DFT results

crystal & space group & functional & largest spin moment on one atom [μB] \\
\hline
MgEuPb & Pnma & PBE+U & 6.760 \\
monoclinic Li2PdCrO4 & C2/m & PBE+U & 2.930 \\